Calculated properties

| Formula | Symmetry | Case | Method | Calculated minimum direct band gap [eV] |
|---|---|---|---|---|
| HgZn$_7$Se$_7$Te | P3m1 | -2% uniaxial strain along [0001] | PBE0 | 1.930 |